Q: What does LDA give for α-Ti (space group P63/mmc)?
A: The lowest optical phonon at the zone centre (negative if imaginary) is 100.8 cm⁻¹.

Q: What does LDA give for In2GaN3 (space group P-3m1) (+2.25% biaxial strain in the (10-10) plane, other dimensions held)?
A: The lowest optical phonon at the zone centre (negative if imaginary) is -103.5 cm⁻¹.

Q: What does MACE-MPA-0 (machine-learned potential) give for MgTiCo6C2 (space group #123)?
A: The lowest optical phonon at the zone centre (negative if imaginary) is 101.0 cm⁻¹.

Task: estimate the LDA result for t-ZrO2.
Answer: lowest optical phonon at the zone centre (negative if imaginary) 143.4 cm⁻¹, mean electronic relative permittivity 5.595, long-wavelength refractive index (mean over directions) 2.365 and birefringence (extraordinary less ordinary index) -0.110
Experiment gives ZrO2 (P42/nmc) an electronic permittivity of 4.9 (tetragonal, average over directions). Experiment gives ZrO2 (baddeleyite, P21/c) a size of the birefringence of 0.07 (greatest minus least index). Experiment gives ZrO2 (tetragonal, P42/nmc) a refractive index of 2.05 (film, visible region, approximate).